{"formula": "ScAlN2", "sg": "Pmc2_1, orthorhombic", "case": "Ge on the Al site (Ge_{Al}), 1 in 8", "xc": "DFT (PBEsol)", "remark": "doubtful: the moment doesn't fit the electron count, so bands are partly filled on this k-mesh", "net spin moment of the cell [μB]": 0.625, "largest spin moment on one atom [μB]": 0.034}
{"formula": "Ba3P2O8", "sg": "R-3m", "case": "Si substituting for P, 1 in 8", "xc": "DFT (PBEsol)", "net spin moment of the cell [μB]": 0.986, "largest spin moment on one atom [μB]": 0.240}
{"formula": "Ti3InN", "sg": "Pm-3m, cubic", "case": "Y on the Ti site (Y_{Ti}), 1 in 24", "xc": "DFT (PBEsol)", "remark": "doubtful: the moment doesn't fit the electron count, so bands are partly filled on this k-mesh", "net spin moment of the cell [μB]": 1.243, "largest spin moment on one atom [μB]": 0.109}
{"formula": "K4H3F", "sg": "I4/mmm, tetragonal", "case": "neutral F vacancy defect (v_{F}), 32-atom cell", "xc": "DFT (PBEsol)", "net spin moment of the cell [μB]": 1, "largest spin moment on one atom [μB]": 0.011}
{"formula": "CoFeNiO4", "sg": "Imma, orthorhombic", "case": "Pd on the Ni site (Pd_{Ni}), 1 in 4", "xc": "HSE06 hybrid DFT", "remark": "doubtful", "net spin moment of the cell [μB]": 12, "largest spin moment on one atom [μB]": 4.044}
{"formula": "SrSiO3", "sg": "Pm-3m, cubic", "case": "Bi on the Sr site (Bi_{Sr}), 1 in 8", "xc": "DFT (PBEsol)", "remark": "doubtful", "net spin moment of the cell [μB]": 0.406, "largest spin moment on one atom [μB]": 0.023}
{"formula": "4H-ZnS", "sg": "P6_3mc, hexagonal", "case": "Re on the Zn site (Re_{Zn}) (site 2 of 2), 1 in 16", "xc": "rMS-RPBEl", "net spin moment of the cell [μB]": 1.001, "largest spin moment on one atom [μB]": 0.596}
{"formula": "H4CdCN2OCl2", "sg": "P-1, triclinic", "case": "Se on the Cl site (Se_{Cl}) (2-fold site), 1 in 8", "xc": "r²SCAN+rVV10", "net spin moment of the cell [μB]": 1, "largest spin moment on one atom [μB]": 0.476}